| Compound | Space group | System | Theory | Result |
|---|---|---|---|---|
| Fe$_{3}$Ni$_{8}$(1 1 0) | C2/m, monoclinic | 9.5 Å film | PBEsol | work function 4.58 eV |
| MgZrN$_{2}$ | - | thin (001)-oriented layer, about 11 Å thick ({11-20} on the underlying hexagonal axes) | r2SCAN | VBM depth below vacuum 3.71 eV |